DFT results

## IrAl in Pm-3m, F on Al's site
LAK + defect scattering theory results
remark: not checked against measurements; may not be converged with the cell's size; spin-orbit coupling would change it
residual resistivity in the dilute limit: 15.2 μΩ cm per at.%

## 3C-silicon carbide in F-43m, Li incorporated on the C sublattice (LiC), q = +3, Li displaced from the lattice site on relaxation, similar to a vacancy–interstitial complex
HSE06 hybrid DFT results
remark: from a small supercell, whose images affect the defect strongly
distance from Li to Si (the 7th nearest Si among the neighbors of Li and of its starting site): 3.75 Å
stretching force constant between Li and Si (the 7th nearest Si among the neighbors of Li and of its starting site): 0.0 eV/Å²

## Rh(CH2CHCH2)3/O2 thermal ALD process for Rh on Rh(111), doses: 10 Pa for 2 s then 100 Pa for 10 s, with 5 s purges
a mean-field microkinetic model on optB88-vdW//rev-vdW-DF2 (worse than guessing on published processes) results
remark: this model missed its lab check; depends on steps whose barriers are unknown; the model has no sink for the precursor's carbon, so any that stays limits growth; no sign that the precursor is stable
highest temperature of the ALD window (scanned from 50 to 400 °C): 400 °C

## wurtzite-type AlN with scandium substituted on 33.3% of the cation sites, (0001) growth plane, -1% biaxial strain, one quasi-random Al32Sc16N48 simulation cell, free of domain walls
DFT (PBEsol) results
remark: not checked against measurements
elastic constant C11: 304 GPa
elastic constant C12: 154 GPa
elastic constant C13: 134 GPa
elastic constant C33: 213 GPa
elastic constant C44: 90 GPa

## α-cristobalite SiO2(101) with 4.9 single silanols per nm², etch step (*O)3SnF + H2O(g) → (*O)2SnF(OH)···*OH (H2O adding across the Sn-O back bond; Sn in place of the reacting Si atom), 1.63 nm² cell
r2SCAN+rVV10 results
highest occupied level of the slab (before the step, relative to vacuum): -8.28 eV
lowest unoccupied level of the slab (before the step, relative to vacuum): -3.32 eV
change in the cell's outward dipole (at the transition state, from the surface before the step): -0.01 e Å

## tetragonal P42/nmc Hf0.5Zr0.5O2 with Ga and Ta substituting 3.12% and 3.12% of the cations, respectively, unstressed, disorder represented by a single Hf15Zr15GaTaO64 quasirandom cell
HSE06 hybrid DFT results
remark: the same calculation in r2SCAN+rVV10 missed its lab check
mean static permittivity (at fixed strain): 61.1
lowest principal static permittivity (at fixed strain): 18.1
middle principal static permittivity (at fixed strain): 60.7
highest principal static permittivity (at fixed strain): 104.4

## amorphous HfO2 with 6.7 OH per nm², carrying the product of O-H* + MoO2Cl2 → O-MoO2Cl* + HCl, H2 adsorbed, 1.19 nm² cell
transition-state theory on ωB97M-V//r2SCAN+rVV10 results
remark: not checked against measurements; one patch of a glass that a learned potential made
Arrhenius activation energy of molecular desorption (250 °C): 0.03 eV
log10 of the rate constant of molecular desorption in s⁻¹ (150 °C): 12.4
log10 of the rate constant of molecular desorption in s⁻¹ (250 °C): 12.5
log10 of the rate constant of molecular desorption in s⁻¹ (350 °C): 12.5
log10 of the rate constant of molecular desorption in s⁻¹ (450 °C): 12.5

## Al in Fm-3m, F-H pair (F off-centre on a vacant Al site and interstitial H), 108-site supercell, 3.05 Å apart, sharing no host neighbours, F beside 3 Al, H beside 3 Al
r2SCAN meta-GGA results
change in the relaxation volume on pairing: -1.9 Å³
largest displacement of a host atom: 0.17 Å
Bader charge of F: -1.05 e
shortest F-Al distance: 1.95 Å
displacement of F off the lattice site: 1.54 Å
Bader charge of H: -0.98 e

## the reaction SiH2N(CH3)2* → N(CH3)2* + SiH2* on Si-terminated PtSi(011) (axes b < a < c)
r2SCAN+rVV10//rev-vdW-DF2 results
remark: the same calculation in rev-vdW-DF2 missed its lab check
activation barrier from the adsorbed reactant: 0.63 eV

## clean CoSi2(111) surface with Si–Co–Si trilayer termination, N atom (in C4H12NSi; bonded to 2 C and Si, and to Si of the surface) of reacted SiH3(NEt2) (split into C4H12NSi (on Co and Si) and H (on Co and Si)), adsorption density 0.91 nm⁻²
RPBE ΔSCF on r2SCAN+rVV10 geometries results
remark: not checked against measurements; other products may be lower
core-level N 1s binding-energy shift (relative to N bonded to 2 C and Si in gaseous SiH3(NEt2), after adding the adsorbate-free surface's work function): 0.25 eV

## amorphous InGaZnO4 of low density (4.75 g/cm³), metal with a share of the trapped electrons at an O vacancy (charge 0)
LAK on r2SCAN geometries results
remark: such values missed their lab check; a learned potential made the glass; some sites aren't minima in HSE06; some sites include a lasting rearrangement of the glass
size of the quadrupole coupling C_Q of ⁷¹Ga (mean over 16 sites where that is Ga): 18.7 MHz
size of the quadrupole coupling C_Q of ⁷¹Ga (lowest of 16 sites where that is Ga): 9.8 MHz
size of the quadrupole coupling C_Q of ⁷¹Ga (highest of 16 sites where that is Ga): 27.6 MHz
scatter (1σ) of the size of the quadrupole coupling C_Q of ⁷¹Ga (over 16 sites where that is Ga): 6.6 MHz

## Sc vacancy on the Al/Sc-terminated (211) surface of L1_2 Al3Sc, ideal bulk truncation, energetically most favorable termination
r2SCAN meta-GGA results
remark: not checked against measurements
Vineyard attempt frequency (along [01-1]): 1300 THz
magnitude of the saddle's imaginary frequency (along [01-1]): 3.4 THz